(100)-oriented NiTaSi surface (space group Pnma, #62), 12.3 Å film by DFT-PBEsol -> work function Φ 4.91 eV
Zr3TaS8 (space group R-3m), sheet, 2 layers by BEEF-vdW -> work function Φ 5.57 eV
Mg5Zn (space group P-6m2), (11-20) surface, 7.8 Å film by r2SCAN+D3(BJ) -> work function Φ 3.56 eV
Sn2Ag2Ba3, (001)-oriented film, about 8 Å thick (on the ordered crystal's own axes), with In for the outermost Sn by rev-vdW-DF2 -> work function Φ 2.78 eV
(0001)-oriented AlPd2Sc4 surface (space group R-3m, #166), 14.7 Å film by DFT-PBEsol -> work function Φ 2.75 eV
(100)-oriented GaCuPt2 surface (space group I4/mmm, #139), 7.9 Å film by r2SCAN+SOC -> work function Φ 4.96 eV
(11-20)-oriented Sc2MgO surface (space group R3m, #160), 6.4 Å film by DFT-HSE06 -> work function Φ 3.17 eV
WRhPt (space group I4mm), (100) surface, 5.5 Å film by DFT-PBEsol -> work function Φ 4.67 eV
PdRhLaP2, (100)-oriented film, about 8 Å thick (on the ordered crystal's own axes) by PBEsol+SOC -> work function Φ 4.09 eV
(010)-oriented Sc6AsS5 surface (space group C2/m, #12), 11.0 Å film by DFT-PBEsol -> work function Φ 3.01 eV
Co3Pt2Ni4 (space group C2/m), (110) surface, 9.7 Å film by DFT-PBEsol -> work function Φ 4.90 eV
ZrCoNiSn (space group F-43m), (110) surface, 4.4 Å film by DFT (LDA) -> work function Φ 4.11 eV